Computed values

## Si(100)-(2×1), with one H on each dimer atom, one impact of a neutral 25 eV Ar atom, incident along the normal, aimed at a point 0.1 Å from the middle of the widest gap between the top atoms, on a line that passes 1.91 Å from Si 1.2 Å below the top and 0.15 Å from Si 2.5 Å below the top, slab at 0 K, depths below the host's highest atom, negative above it
r2SCAN molecular dynamics results
remark: one trajectory, not a mean
gain in potential energy (at 39.9 fs): 13.73 eV
gain in potential energy (at 41.8 fs): 13.47 eV
gain in potential energy (at 166.4 fs): 18.38 eV
gain in potential energy (at 291.8 fs): 14.27 eV
gain in potential energy (at 417.2 fs): 12.40 eV
gain in potential energy (at 542.6 fs): 10.68 eV